atomic H adsorbed on Al-terminated θ-CuAl2(001) precovered with 10.9 F per nm², surface cell area 1.46 nm²; r2SCAN+rVV10//rev-vdW-DF2 (remark: the same calculation in rev-vdW-DF2 missed its lab check on clean surfaces; the surface itself rearranges; the layer has a lower arrangement that the search missed; the search may have missed a lower arrangement of the layer; may include a further rebuilding of the surface); formation energy (against H2(g)) -0.46 eV; change in adsorption energy from the clean surface (positive if weaker) -0.39 eV
an O vacancy holding two H in amorphous In-Ga-Zn oxide (In:Ga:Zn = 3:1:2), mean over sites, Fermi level at the conduction band minimum, against ½O2 and ½H2; HSE06 (relaxed in HSE06) (remark: a learned potential made the glass; not checked against measurements); formation energy (charge +2) 2.15 eV; formation energy (charge 0) 3.85 eV
SiClI2 adspecies on the Si termination of TaSi2(10-12); RPBE//rev-vdW-DF2 (remark: the same calculation in rev-vdW-DF2 missed its lab check); formation energy (against HCl(g), SiH4(g), HI(g) and H2(g)) -2.17 eV
SiClF adsorbed on Si-terminated C49-TiSi2(021) (axes a < c < b); rev-vdW-DF2 (remark: this method missed its lab check); formation energy (against HF(g), SiH4(g), HCl(g) and H2(g)) -2.69 eV
Ir(CO)2 on Ir(111); r2SCAN+rVV10//rev-vdW-DF2 (remark: the same calculation in rev-vdW-DF2 missed its lab check); formation energy (against Ir(s), CH4(g), H2O(g) and H2(g)) 3.25 eV
SiH on Mo(111); optB88-vdW//rev-vdW-DF2 (remark: the same calculation in rev-vdW-DF2 missed its lab check); formation energy (against SiH4(g) and H2(g)) -1.82 eV
Co(NO) adspecies on the Si termination of CoSi2(111); rev-vdW-DF2 (remark: this method missed its lab check); formation energy (against Co(s), NH3(g), H2O(g) and H2(g)) 1.16 eV
N_O defect in a-In-Ga-Zn-O with a cation ratio of In:Ga:Zn = 2:3:1, O site with initial bond lengths O–Ga 1.88 and 2.02 Å, O–Zn 2.12 Å, O–In 2.22 Å, Fermi level at the CBM, chemical potentials from ½N2 and ½O2; DFT (r2SCAN) (remark: a learned potential made the glass; not checked against measurements, and a related check on crystals missed; a single hole may be bound too weakly; one site in one model); formation energy (charge 0) 4.82 eV
CH3C(N)NC(CH)O on Cu(111); r2SCAN+rVV10//rev-vdW-DF2 (remark: the same calculation in rev-vdW-DF2 missed its lab check); formation energy (against CH4(g), H2O(g), NH3(g) and H2(g)) 7.33 eV
interstitial hydrogen near the interface between amorphous Al2O3 and the underlying amorphous InGa3Zn2O8, 0.9 Å from interface 1 in a-InGa3Zn2O8, bonded to 1 O for q = +1 and to 1 Ga + 1 Zn for q = -1, E_F at the VBM of a-InGa3Zn2O8, relative to H2 molecules; hybrid DFT (HSE06) (remark: one site in one model; not checked against measurements); formation energy (charge +1) -3.39 eV
interstitial H near the interface of amorphous SiO2 on amorphous InGaZnO4 (model 2), 0.9 Å into the amorphous SiO2 from interface 2, bonded to 1 O at charge +1, bonded to 1 Zn at charge -1, Fermi level at the VBM of amorphous InGaZnO4, against H2 molecules; DFT (r2SCAN) (remark: one site in one model; its depth differs with its charge; not checked against measurements); formation energy (charge +1) -2.05 eV
interstitial H near the interface of HfO2/SiO2 on Si0.75Ge0.25(001) strained to Si, 1.6 Å into the amorphous SiO2 from interface 1, the upper (001) face of Si0.75Ge0.25 against SiO2, bonded to 1 O at charge +1, bonded to 1 Si at charge -1, Fermi level at the VBM of Si0.75Ge0.25, against H2 molecules; HISS (remark: one site in one model; not checked against measurements); formation energy (charge -1) 1.22 eV
Cl on O's site in amorphous In-Zn oxide (In:Zn = 1:2), at an O site originally bonded to Zn at 1.92 Å, Zn at 1.99 Å, Zn at 2.08 Å, In at 2.10 Å, Fermi level at the conduction band minimum, against ½Cl2 and ½O2; DD-PBE0 (remark: a learned potential made the glass; not checked against measurements; one site in one model); formation energy (charge +1) 1.59 eV
F_i in amorphous InGaZnO4, site occupied as fluoride at defect charge -1, F shared by two In cations 2.21 and 2.32 Å away, electron chemical potential at the CBM, ½F2 reference state; hybrid DFT (HSE06) (remark: a learned potential made the glass; not checked against measurements; one site in one model); formation energy (charge -1) -2.97 eV
Cl_O defect in a-In-Ga-Zn-O with a cation ratio of In:Ga:Zn = 3:2:1, O site, original bond lengths 1.97 Å (Ga) and 2.12, 2.19, 2.22 Å (In), Fermi energy at the CBM, relative to ½Cl2 and ½O2; HISS (remark: a learned potential made the glass; not checked against measurements; one site in one model); formation energy (charge +1) 2.48 eV; formation energy (charge -1) 4.18 eV
O interstitial in amorphous In-Ga-Zn-O (In:Ga:Zn = 2:1:3), at a site where it rests at charge 0 as a peroxide ion, with O bonded to In at 2.16 Å, In at 2.25 Å, In at 2.29 Å, and O bonded to Zn at 2.07 Å, Zn at 2.10 Å, Fermi level at the conduction band minimum, against ½O2; HISS (remark: a learned potential made the glass; not checked against measurements, and a related check on crystals missed; a single hole may be bound too weakly; one site in one model; a lower form of another sort isn't counted); formation energy (charge -1) 0.20 eV
interstitial fluorine in amorphous gallium zinc oxide (Ga:Zn = 1:1), site of a twofold-coordinated fluoride anion at charge -1, F–Ga and F–Zn distances of 1.89 and 2.07 Å respectively, Fermi energy at the conduction band edge, with respect to ½F2; HSE06 (relaxed in HSE06) (remark: a learned potential made the glass; not checked against measurements; one site in one model); formation energy (charge -1) -3.45 eV
interstitial fluorine in amorphous indium zinc oxide (In:Zn = 1:1), fluoride site at q = -1, bond lengths F–Zn 2.04 and 2.11 Å, F–In 2.10 Å, E_F at the CBM, referenced to ½F2; HISS (remark: a learned potential made the glass; not checked against measurements; one site in one model); formation energy (charge -1) -3.88 eV
O vacancy in the vicinity of the a-Al2O3/a-ZrO2 interface, 0.3 Å from interface 2 in a-Al2O3, coordinated by 1 Al and 2 Zr, E_F at the a-ZrO2 VBM, chemical potential referenced to O2 molecules; HISS (remark: one site in one model; not checked against measurements); formation energy (charge +1) 2.51 eV; formation energy (charge 0) 6.55 eV
Si(CH3)(N(C(CH3)(NCH3))(CH3))* on Ru(0001); rev-vdW-DF2 (remark: this method missed its lab check); formation energy (against CH4(g), NH3(g), SiH4(g) and H2(g)) 1.16 eV
interstitial oxygen in amorphous indium zinc oxide (In:Zn = 5:1), peroxo site, q = 0 geometry: d(O–Zn) = 1.95 Å, d(O–In) = 2.36 Å, d(O′–Zn) = 2.12 Å, d(O′–In) = 2.15 Å, E_F = E_C, vs. ½O2; HSE06 (relaxed in HSE06) (remark: a learned potential made the glass; not checked against measurements, and a related check on crystals missed; one site in one model); formation energy (charge 0) 0.46 eV; formation energy (charge -1) 0.61 eV; formation energy (charge -2) -0.21 eV
F dopant at the O site of amorphous In-Ga-O with cation ratio In:Ga = 1:5, for E_F at the conduction band minimum and ½F2 and ½O2 reservoirs, at the oxygen site formerly bound to gallium at 1.83, 1.95 and 1.95 Å; DFT (r2SCAN) (remark: a learned potential made the glass; not checked against measurements; one site in one model); formation energy (charge +1) -0.76 eV
Al(CH3) adsorbed on Al/Rh-terminated RhAl(110); r2SCAN+rVV10//rev-vdW-DF2 (remark: the same calculation in rev-vdW-DF2 missed its lab check); formation energy (against Al(s), CH4(g) and H2(g)) -1.01 eV
interstitial hydrogen close to the interface of m-HfO2(001) with amorphous SiO2, 4.4 Å into the amorphous SiO2 from interface 2, bonded to 1 O at charge +1, bonded to 1 Si at charge -1, Fermi level at the VBM of monoclinic HfO2, against H2 molecules; hybrid DFT (HSE06) (remark: one site in one model; not checked against measurements); formation energy (charge 0) 2.38 eV; formation energy (charge -1) 5.00 eV